harmonic transition-state theory on rev-vdW-DF2 gives Rh(CF3C(O)CC(CF3)O)(CO)2* → Rh(CO)2* + CF3C(O)CC(CF3)O* on Rh(211) (remark: this method missed its lab check on barriers; the barrier may be too low, as DFT didn't follow the whole path) a log10 kf(200 °C) in s⁻¹ of 5.1, a log10 kf(300 °C) in s⁻¹ of 6.5, a log10 kf(400 °C) in s⁻¹ of 7.5 and a 300 °C reverse rate constant per site at unit coverages, log10(k/s⁻¹) of 7.0.

harmonic transition-state theory on rev-vdW-DF2 predicts that the elementary step CH3OH* → CH3* + OH* on Ir(111) at an Cl precoverage of 7.8 nm⁻² (lateral cell area: 1.03 nm²) (remark: this method missed its lab check on clean surfaces' barriers; the layer rearranges into a higher form than its reference, and a lower one may exist; the search may have missed a lower arrangement of the layer; a lower path, on which other bonds change too, may exist) has a log10 kf(200 °C) in s⁻¹ of -14.2, a log10 kf(300 °C) in s⁻¹ of -9.4, a log10 kf(400 °C) in s⁻¹ of -6.1 and a 300 °C reverse rate constant per site at unit coverages, log10(k/s⁻¹) of -4.6.

harmonic transition-state theory on RPBE//rev-vdW-DF2 gives the reaction MoCp2* + O* → Mo(Cp)* + cyclo[CH(O)CHCHCHCH]* on Mo(111) (remark: an adsorbate's ring lies on the surface, and has nearly left its metal; only an estimate, as no saddle converged) a log10(kf/s⁻¹) at 200 °C, per site at unit coverages of -10.8, a log10(kf/s⁻¹) at 300 °C, per site at unit coverages of -6.7 and a log10(kf/s⁻¹) at 400 °C, per site at unit coverages of -3.8.

harmonic transition-state theory on rev-vdW-DF2 predicts that the reaction Ru(EtCp)2* → Ru(cyclo[C(CH2CH3)CCHCHCH])(EtCp)* + H* on Ru(10-15) precovered with 5.9 O per nm² (lateral cell area: 1.69 nm²) (remark: this method missed its lab check on clean surfaces' barriers; the layer rearranges into a higher form than its reference, and a lower one may exist; an adsorbate's ring lies on the surface, and has nearly left its metal; an adsorbed state may be short-lived; the search may have missed a lower arrangement of the layer; may be too fast, as any rise to the separated fragments isn't counted) has a log10 kf(200 °C) in s⁻¹ of 6.3, a log10 kf(300 °C) in s⁻¹ of 7.6 and a log10 kf(400 °C) in s⁻¹ of 8.5.

harmonic transition-state theory on rev-vdW-DF2 predicts that SiH2I2* → SiH2I* + I* on Si-terminated CoSi2(111) with 4.0 Cp nm⁻² preadsorbed (lateral cell area: 1.49 nm²) (remark: this method missed its lab check on clean surfaces' barriers; the layer has a lower arrangement that the search missed; a lower path may have been missed; no saddle, and the path may rise further) has a log10 kf(200 °C) in s⁻¹ of -1.0, a log10 kf(300 °C) in s⁻¹ of 1.5, a log10 kf(400 °C) in s⁻¹ of 3.2 and a log10 of the probability of reaction per impinging gas molecule at 300 °C, provided the layer does not block it of -10.8.